Calculated properties

a Si dangling bond (backed by three C) with N in place of the Si near the interface of nitrided SiO2 on the polar faces of 4H-SiC (0.7 Å deep on the 4H-SiC side of interface 1, nitrided SiO2/Si-face 4H-SiC(0001)) was studied in TASK (remark: one site in one model; shallow levels aren't counted), where its stable charge state in the p-type limit (EF at the top of the 4H-SiC valence band) equals 1 e and its stable charge state at the CBM of 4H-SiC equals -2 e.